Computed values

SrBi5O9 (P1)
functional: r²SCAN+rVV10
m*<sub>DOS</sub>,h: 5.8 m_e
N<sub>V</sub> (300 K): 3.5e+20 cm⁻³
VB1–VB2 splitting in the spin channel of the VBM: 0.02 eV

YScI<sub>6</sub> (C2, no. 5)
functional: r²SCAN+rVV10
m*<sub>DOS</sub>,h: 2.0 m_e
N<sub>V</sub> (300 K): 6.8e+19 cm⁻³
splitting of the top two valence bands: 0.00 eV

PbThF<sub>6</sub> (P2/c, no. 13)
functional: r²SCAN+rVV10
m*<sub>DOS</sub>,h: 2.1 m_e
N<sub>V</sub> (300 K): 7.7e+19 cm⁻³
splitting of the top two valence bands: 0.16 eV

RbLiSnO<sub>2</sub> (C2/m, no. 12)
functional: r²SCAN+rVV10
m*<sub>DOS</sub>,h: 3.3 m_e
N<sub>V</sub> (300 K): 1.5e+20 cm⁻³
splitting of the top two valence bands: 0.12 eV

FePdCl<sub>5</sub> (C2/c, no. 15)
functional: r²SCAN+U+rVV10
m*<sub>DOS</sub>,h: 4.3 m_e
N<sub>V</sub> (300 K): 2.2e+20 cm⁻³
VB1–VB2 splitting in the spin channel of the VBM: 0.02 eV

FeTe (Cmme, no. 67)
functional: r²SCAN+rVV10
m*<sub>DOS</sub>,h: 2.6 m_e
N<sub>V</sub> (300 K): 1e+20 cm⁻³
VB1–VB2 splitting in the spin channel of the VBM: 0.86 eV

GaSnI<sub>2</sub>Cl (Cmcm, no. 63)
functional: r²SCAN+rVV10
m*<sub>DOS</sub>,h: 1.0 m_e
N<sub>V</sub> (300 K): 2.7e+19 cm⁻³
splitting of the top two valence bands: 0.18 eV

InTiI<sub>4</sub> (C2/m, no. 12)
functional: r²SCAN+U+rVV10
m*<sub>DOS</sub>,h: 0.66 m_e
N<sub>V</sub> (300 K): 1.3e+19 cm⁻³
VB1–VB2 splitting in the spin channel of the VBM: 0.81 eV

Pb<sub>2</sub>(AsF<sub>6</sub>)(HF<sub>2</sub>)F<sub>2</sub> (P-1, no. 2)
functional: r²SCAN+rVV10
m*<sub>DOS</sub>,h: 3.1 m_e
N<sub>V</sub> (300 K): 1.4e+20 cm⁻³
splitting of the top two valence bands: 0.26 eV

RbFe<sub>2</sub>SnBr<sub>8</sub> (P1, no. 1)
functional: r²SCAN+U+rVV10
m*<sub>DOS</sub>,h: 4.5 m_e
N<sub>V</sub> (300 K): 2.4e+20 cm⁻³
VB1–VB2 splitting in the spin channel of the VBM: 0.33 eV

FeOCl (Pmmn)
functional: r²SCAN+U+rVV10
m*<sub>DOS</sub>,h: 2.5 m_e
N<sub>V</sub> (300 K): 9.9e+19 cm⁻³
VB1–VB2 splitting in the spin channel of the VBM: 0.06 eV

CuAsTe<sub>2</sub> (Pnma, no. 62)
functional: r²SCAN+rVV10
m*<sub>DOS</sub>,h: 2.1 m_e
N<sub>V</sub> (300 K): 7.6e+19 cm⁻³
splitting of the top two valence bands: 0.00 eV